Computed values

compound  space group  case  expt.  theory  remark  result
LiMoC2  R-3m  Ti-on-Mo substitution, 1 in 7  -  r2SCAN  doubtful: the cells may differ in a second way, such as a distortion that only some of them made, so their differences needn't come from the stated change  substitution energy -0.40 eV
baddeleyite (zirconia)  -  (001)-oriented surface, 5.2 Å film  ZrO2 (monoclinic, P21/c): mean surface energy = 1.9 J/m² (surface enthalpy, derived from calorimetric data)  PET-OMat-S (machine-learned potential)  -  specific surface energy 1.07 J/m^2
polar corundum GaFeO3  -  -  -  PBEsol  not the ground state; doubtful: the cell and its end members may not have kept one structure  Fe2O3–Ga2O3 mixing energy (R-3c endmembers as reference) 124.7 meV/atom
CoPdNi  I4mm  (110)-oriented surface, 3.7 Å film  -  PBE  -  electronic density of states near the Fermi level (within about 0.2 eV) 1.343 states/eV per atom; electron spin polarization in an energy window around EF -74.16 %; largest single-site spin moment (m_max) 2.005 μB
A-type yttrium oxide  P-3m1  (0001)-oriented surface, 17.4 Å film  -  PBEsol  -  VBM depth below vacuum 6.36 eV
SnSi7  R3  neutral Sn vacancy, 32-atom cell, Si-rich  -  PBEsol  -  ΔEf 2.80 eV
InGa3Se3S  P3m1  neutral S-on-Se antisite (site 1 of 3), 32-atom cell  -  PBE+D3(BJ)  -  mean outward NN displacement Δr around the defect -0.035 angstrom; maximum host-atom displacement 0.035 angstrom
orthorhombic barium hydride  -  (001)-oriented surface, 15.5 Å film  -  PET-OMat-S (machine-learned potential)  -  specific surface energy 0.42 J/m^2
ordered In0.6Al0.4P  R3m  (11-20)-oriented surface, 6.1 Å film  -  AM05  -  VBM depth below vacuum 5.29 eV
t-hafnium oxide  -  (100)-oriented surface, 5.3 Å film  -  PBE+rVV10L  doubtful: it includes the strain energy of another functional's geometry  specific surface energy 1.94 J/m^2
ordered Sc0.5Al0.5N  Pna21  (010)-oriented surface, 10.3 Å film  -  r2SCAN  -  specific surface energy 1.90 J/m^2
WZrSi2  Pmc21  (010)-oriented surface, 5.0 Å film  -  PBE  -  nearest-neighbor distance averaged over all atoms 2.528 angstrom; film thickness (nucleus to nucleus) 4.334 angstrom; smallest interatomic separation 2.410 angstrom
In4TeSe2S  -  isolated sheet  -  LAK  doubtful: it includes the strain energy of another functional's geometry  enthalpy of formation -0.66 eV per atom
AgBiCr2O8  I-4  -  -  PBEsol  -  enthalpy of formation -1.46 eV per atom
In4NPAs2  P1  neutral O at an interstitial site, 32-atom cell  -  PBE  -  maximum host-atom displacement 0.489 angstrom
TiTaNbC3  P3m1  neutral Ti vacancy, 24-atom cell, from the pure elements  -  optB86b-vdW  doubtful: it includes the strain energy of another functional's geometry  ΔEf 6.60 eV